optB88-vdW//rev-vdW-DF2 predicts that IrH(PF3)4* → Ir(PF3)4* + H* on Ir(111) already carrying 5.0 × 10¹⁴ O adatoms/cm² (1.61 nm² cell) (remark: the same calculation in rev-vdW-DF2 missed its lab check on clean surfaces' barriers; the saddle is mainly another motion than the bond's breaking) has a reaction barrier measured from the adsorbed reactant of 0.54 eV.

optB88-vdW//rev-vdW-DF2 predicts that the reaction Ru(dmbd)(CO)3* → Ru(dmbd)(CO)2* + CO* on Ru(10-15) precovered with 11.8 H per nm² (1.69 nm² cell, dmbd: 2,3-dimethylbutadiene) (remark: the same calculation in rev-vdW-DF2 missed its lab check on clean surfaces' barriers; an adsorbed state may be short-lived; it may split as it lands) has a reaction barrier measured from the adsorbed reactant of 0.15 eV.

rev-vdW-DF2 predicts that N2O(ads) → N2(ads) + O(ads) on Rh(111) at a PF3 precoverage of 3.0 nm⁻² (1.01 nm² cell) (remark: this method missed its lab check on clean surfaces' barriers) has a reaction barrier measured from the adsorbed reactant of 0.10 eV, a reverse E_a relative to isolated adsorbed products of 2.67 eV, a transition-state energy relative to the gas-phase reactant of -0.43 eV and a change in apparent activation energy relative to the clean surface, both measured from the gas phase of -0.03 eV.

rev-vdW-DF2 gives MoO2I2* → MoOI2* + O* on Mo(321) already carrying 10.8 × 10¹⁴ H adatoms/cm² (1.11 nm² cell) (remark: this method missed its lab check on clean surfaces' barriers; the layer rearranges into a higher form than its reference, and a lower one may exist; it may split as it lands) a reaction barrier measured from the adsorbed reactant of 0.58 eV.